α-quartz SiO2(0001) with 9.7 geminal OH groups per nm², etch step (*O)SiF3 + HF(g) → *OH + SiF4(g) (HF breaking the last Si-O back bond; once the site has reacted with 1 HF), surface unit cell of 1.44 nm²; RPBE//r²SCAN+rVV10 (remark: not checked against measurements); adsorption energy before reaction (negative if bound): -0.15 eV; reaction energy (from the separated reactants to the separated products): -1.08 eV; reaction energy (from the separated reactants to the adsorbed products, before desorption): -0.50 eV; desorption energy of the gaseous product: -0.58 eV
H-covered Si(111), reaction PH3(g) + H* → PH2* + H2(g) (exchange with a surface group; the two bonds swap partners) at a surface Si atom, 1.15 nm² cell; ωB97M-V//r²SCAN+rVV10 with a CCSD(T) cluster correction (remark: not checked against measurements); adsorption energy before reaction (negative if bound): -0.16 eV; reaction energy (from the separated reactants to the separated products): -0.28 eV; reaction energy (from the separated reactants to the adsorbed products, before desorption): -0.33 eV; desorption energy of the gaseous product: 0.05 eV
chlorine-terminated Ge(001)-2×1 surface, reaction SiH4(g) + Cl* → H* + SiH3Cl(g) (exchange with a surface group; the two bonds swap partners) at a surface Ge atom, surface cell area 2.56 nm²; RPBE//r²SCAN+rVV10 (remark: not checked against measurements); adsorption energy before reaction (negative if bound): 0.32 eV; reaction energy (from the separated reactants to the separated products): -0.33 eV; reaction energy (from the separated reactants to the adsorbed products, before desorption): 0.46 eV; desorption energy of the gaseous product: -0.79 eV
Si0.5Ge0.5(100)-(2×1):F (one F per dimer atom), etch step (*Ge)(*Si)SiF2 + HF(g) → (*Ge)SiF3 + *SiH (HF breaking the Si-Si back bond; once the site has reacted with 1 F2), at the Si that starts bonded to F at 1.59, F at 1.59, Si at 2.34 and Ge at 2.38 Å, whose 2.34 Å bond breaks, 1.22 nm² cell; HSE06-D3(BJ)//r²SCAN+rVV10 with a CCSD(T) cluster correction (remark: not checked against measurements; one random arrangement of the alloy); adsorption energy before reaction (negative if bound): -0.37 eV; reaction energy (from the separated reactants to the product): -1.25 eV
hydroxylated monoclinic HfO2(-111) with 2.3×10¹⁴ cm⁻² terminal and 2.3×10¹⁴ cm⁻² bridging OH groups, reaction O-H* + MoF6 → O-MoF5* + HF (first ligand exchange), surface cell area 1.31 nm²; rev-vdW-DF2//r²SCAN+rVV10 (remark: not checked against measurements; other bonds change too); adsorption energy before reaction (negative if bound): -2.10 eV; reaction energy (from the separated reactants to the separated products): -2.17 eV; reaction energy (from the separated reactants to the adsorbed products, before desorption): -1.88 eV